formula  space group  theory  calculated least direct gap [eV]
Ru2SeS3  P2_1  HSE06  1.77